DFT results

Li3Ni4Zn5Ga4 [P-43m, #215] | DFT (r2SCAN) | mass per unit volume: 7.20 g/cc | energy above the convex hull of competing phases: 44 meV/atom | crystal binding energy relative to isolated atoms: 2.91 eV per atom | DOS at E_F: 0.30 per eV per atom
defect chalcopyrite mercury thiogallate [I-4, #82] | r2SCAN+rVV10 | mass per unit volume: 4.96 g/cc | energy above the convex hull of competing phases: -26 meV/atom | crystal binding energy relative to isolated atoms: 3.41 eV per atom; vs measured: density 4.95 g/cm³ (direct experimental density, not x-ray)
proustite silver thioarsenite | DFT (r2SCAN) | mass per unit volume: 5.41 g/cc | energy above the convex hull of competing phases: -6 meV/atom | crystal binding energy relative to isolated atoms: 3.07 eV per atom; vs measured: density 5.55 g/cm³ (proustite, specific gravity)
Rb3CuO3 [P-62m] | DFT (r2SCAN) | mass per unit volume: 4.20 g/cc | crystal binding energy relative to isolated atoms: 3.21 eV per atom
Th3P4-type La3Se4 | DFT (r2SCAN) | mass per unit volume: 6.45 g/cc | energy above the convex hull of competing phases: 18 meV/atom | crystal binding energy relative to isolated atoms: 5.43 eV per atom | DOS at E_F: 0.97 per eV per atom
Ti4N5 [I4/m, #87] | DFT (PBE) | mass per unit volume: 4.70 g/cc | energy above the convex hull of competing phases: 45 meV/atom | crystal binding energy relative to isolated atoms: 6.76 eV per atom | DOS at E_F: 0.23 per eV per atom
PtTeCl [P2_1/c, #14] | r2SCAN+rVV10 | mass per unit volume: 7.94 g/cc | energy above the convex hull of competing phases: 87 meV/atom | crystal binding energy relative to isolated atoms: 3.80 eV per atom
NaSiBO4 [I-4, #82] | DFT (r2SCAN) | mass per unit volume: 2.79 g/cc
Cs3Au3SbAs [P21/m] | r2SCAN+rVV10 | mass per unit volume: 7.21 g/cc | energy above the convex hull of competing phases: 3 meV/atom | crystal binding energy relative to isolated atoms: 3.02 eV per atom
BaBeTiO4 [Cm] | DFT (r2SCAN) | mass per unit volume: 4.02 g/cc | energy above the convex hull of competing phases: 72 meV/atom | crystal binding energy relative to isolated atoms: 6.34 eV per atom
GdZrTaB6 [P63/mmc] | DFT (r2SCAN) | mass per unit volume: 8.74 g/cc | crystal binding energy relative to isolated atoms: 6.88 eV per atom | DOS at E_F: 0.10 per eV per atom
LuPaIr2 [Amm2] | DFT (r2SCAN) | mass per unit volume: 16.04 g/cc | energy above the convex hull of competing phases: 17 meV/atom | crystal binding energy relative to isolated atoms: 7.23 eV per atom | DOS at E_F: 0.81 per eV per atom
Cr2CoB2 [Immm, #71], no spin | DFT (r2SCAN) | mass per unit volume: 7.13 g/cc | crystal binding energy relative to isolated atoms: 5.07 eV per atom | DOS at E_F: 0.66 per eV per atom
K2UReO6 [Fm-3m, #225] | r2SCAN+U | mass per unit volume: 7.13 g/cc | DOS at E_F: 0.256 per eV per atom
enargite-type copper thiophosphate | r2SCAN+rVV10 | mass per unit volume: 4.29 g/cc | crystal binding energy relative to isolated atoms: 3.91 eV per atom
Ti3Sn [Pm-3n, #223] | DFT (r2SCAN) | mass per unit volume: 5.96 g/cc | energy above the convex hull of competing phases: -48 meV/atom | crystal binding energy relative to isolated atoms: 4.67 eV per atom | DOS at E_F: 0.61 per eV per atom; vs measured: Ti3Sn (P63/mmc): density 6 g/cm³
bismuth oxide bromide (BiOBr) [Pnma, #62] | DFT (r2SCAN) | mass per unit volume: 7.52 g/cc | crystal binding energy relative to isolated atoms: 3.29 eV per atom; vs measured: BiOBr (P4/nmm): density 8.08 g/cm³ (288 K)
RbIn2Br6 [P-4, #81] | r2SCAN+rVV10 | mass per unit volume: 4.00 g/cc | energy above the convex hull of competing phases: 35 meV/atom | crystal binding energy relative to isolated atoms: 2.86 eV per atom
PaTaO5 [C2/c, #15] | r2SCAN+rVV10 | mass per unit volume: 8.28 g/cc | crystal binding energy relative to isolated atoms: 7.72 eV per atom
CaCl2-type CaBr2 [Pnnm] | r2SCAN+rVV10 | mass per unit volume: 3.45 g/cc | energy above the convex hull of competing phases: 5 meV/atom | crystal binding energy relative to isolated atoms: 4.02 eV per atom; vs measured: density 3.353 g/cm³ (orthorhombic, 298 K), cohesive energy 263.8 kcal/mol (298 K)
calcium zirconium borate (CaZr(BO3)2) [R-3c, #167] | DFT (r2SCAN) | mass per unit volume: 3.61 g/cc | crystal binding energy relative to isolated atoms: 6.88 eV per atom
InZrF6 [Fm-3m] | DFT (r2SCAN) | mass per unit volume: 3.29 g/cc | energy above the convex hull of competing phases: 169 meV/atom | crystal binding energy relative to isolated atoms: 4.97 eV per atom
ScMnRh2 [Fm-3m, #225] | r2SCAN+rVV10 | mass per unit volume: 8.44 g/cc | crystal binding energy relative to isolated atoms: 5.60 eV per atom | DOS at E_F: 0.562 per eV per atom
zirconium monochloride (ZrCl) [P-3m1, #164] | r2SCAN+rVV10 | mass per unit volume: 4.75 g/cc | energy above the convex hull of competing phases: 74 meV/atom | crystal binding energy relative to isolated atoms: 5.16 eV per atom | DOS at E_F: 0.40 per eV per atom